Computed values

1. single gold adatom at an A-type step, with its square microfacet, on Rh(111): DFT-PBEsol (remark: the same calculation in r2SCAN+rVV10 missed its lab check on metal adatoms) Ead at the lower side of the step edge (isolated-atom reference, negative = stable) -4.164 eV